At the RPBE//r²SCAN+rVV10 level, the etch reaction 1/2 Ga2O3(s) + 3 HCl(g) + TMEDA(g) → GaCl3(TMEDA)(g) + 1.5 H2O(g) (TMEDA = tetramethylethylenediamine) of Ga2O3 (bulk) (C2/m) (remark: only r2SCAN+rVV10 has a lab check's verdict) shows an overall reaction energy per removed atom of -1.80 eV.

At the HSE06 on r²SCAN geometries level, an O atom (bonded to 1 In, 1 Ga and 2 Zn at 1.86 to 2.23 Å) in a-InGaZnO4 cooled at a rate of 3 × 10¹² K/s (defect-free, melt-quenched sample 2) (remark: such values missed their lab check; a learned potential made the glass) shows a C_Q(¹⁷O) of 3.28 MHz.

At the r²SCAN+rVV10 level, one H2O molecule in a-SiOC (9 at.% C, H-free, Si42C10O64 supercell) (single-cell bottleneck in a ring containing 14 silicon, 2 carbon and 12 oxygen atoms, center-to-nearest-atom distance 2.95 Å in the pristine glass, closest approach 2.17 Å between H and O) (remark: not checked against measurements; the glass is a bond-switching model; for the intact gas, which may also react with the glass) shows an activation energy for permeation, from the gas phase to the top of the easiest path through the glass of -0.29 eV, a diffusion activation energy ED (maximum along the most favourable pathway through the glass, measured from the most stable site) of 0.34 eV and a zero-point energy correction to the permeation barrier of 0.06 eV.

At the r²SCAN+rVV10 level, a substrate-free ZrO2 film with a thickness of 4 cation layers, cut parallel to the (001) plane of the polar Pca21 crystal (polar c axis, bare surfaces, positive and negative faces defined by the polarization before relaxation) (remark: not checked against measurements; the film left that phase as it relaxed, and what it became depends on the search) shows an average bond length of 2-fold coordinated O at the positive polar surface of 2.04 Å, an average Bader charge of O_2c on the P+ surface of -1.28 e, an average bond length of 3-fold coordinated O at the positive polar surface of 2.07 Å, an average Bader charge of O_3c on the P+ surface of -1.30 e, an average bond length of 4-fold coordinated O at the positive polar surface of 2.26 Å and an average Bader charge of O_4c on the P+ surface of -1.37 e.

According to PBEsol ΔSCF on r²SCAN+rVV10 geometries, an F atom (bonded to B) of intact adsorbed BF3 on amorphous Al2O3 with 7.2 F atoms/nm² (at a coverage of 0.90/nm²) (remark: not checked against measurements; one small patch, and a learned potential made the glass; the surface is metastable, as it has a lower form; a bond of the surface opens) has a F 1s binding energy minus that of F bonded to B in gaseous BF3 of -2.14 eV.

At the transition-state theory on HSE06-D3(BJ)//r²SCAN+rVV10 level, the reaction [C5HF6O2]* + MoO2Cl2 → Cl* + [C5HF6O2]MoO2Cl at a full inhibitor layer of hexafluoroacetylacetone (enol) (bound by Hhfac + NH2* → C5HO2F6* + NH3; 1.7 per nm²) on amorphous Si3N4 with 4.3 NH2 and 4.3 NH per 100 Å² of surface (in-plane cell area 1.16 nm², pressure of the gas 10 Pa) (remark: not checked against measurements; its edge-sharing tetrahedra may be unusually reactive; one patch of a glass that a learned potential made; the slab has a lower form; with estimated vibrations) shows a log10 k_fwd (k_fwd in s⁻¹, adsorbed reactant) at 400 °C of -2.1.

According to DFT-HSE06, the B_C defect in 4H-SiC (quasi-cubic C site, spin moment 2 μB in charge state +1 and 1 μB in charge state 0) has a mass-weighted displacement ΔQ between charge states +1 and 0 of 0.76 amu^½ Å and a ΔR_max between charge states +1 and 0 of 0.07 Å.

At the dielectric-dependent range-separated hybrid r²SCAN level, Zn on Mo's site in free-standing monolayer 2H-MoTe2 (remark: the defect holds the carrier little better than the perfect sheet does; such values missed their lab check) shows an E(-/2-) - E_VBM of 1.71 eV, an E_CBM - E(-/2-) of 0.20 eV and a vacuum-referenced (-1/-2) charge transition level of -3.69 eV.

At the r²SCAN+rVV10 level, an isolated MgO(100) slab of 8 cation planes built from the B1 (Fm-3m) phase (+2% equibiaxial strain, adsorbate-free) (remark: not checked against measurements; the k-mesh can miss a band edge) shows an average bulk-based EA of the two surfaces of 0.03 eV.

At the HSE06 on r²SCAN+rVV10 geometries level, Ti-doped monoclinic ZrO2 (P21/c) with 18.8% of cation sites substituted (fully relaxed, single Zr26Ti6O64 SQS) (remark: not checked against measurements) shows a shift of the highest occupied level from its position in the polar Pca2_1 phase, using anion alignment of 0.05 eV and a conduction band minimum relative to that of the polar Pca21 phase (aligned at the anions) of 0.19 eV.

According to r²SCAN+rVV10, the band of the wag of NH2 bonded to Si (mixed with the Si-N stretch of NH2 bonded to Si; 4 modes per cell) at the reacting site before the step N-H* + MoO2Cl2 → N-MoO2Cl* + HCl on Si(100)-(2×1) with 0.5 ML NH2 and 0.5 ML H (one of each on every dimer, NH2 all on one side of the row) (cell area 1.2 nm²) (remark: not checked against measurements; this method's intensities are noisy on Si and Ge, and weak ones by twofold or more) has an IR intensity per cell with the field normal to the surface of 180 km/mol.

According to DFT-r2SCAN, Ni migration by the vacancy mechanism in Ta2N (P-31m) (on Ta's site, paired with a vacancy of Ta) (remark: not checked against measurements) has a vacancy–solute binding energy, positive for attraction of 0.34 eV.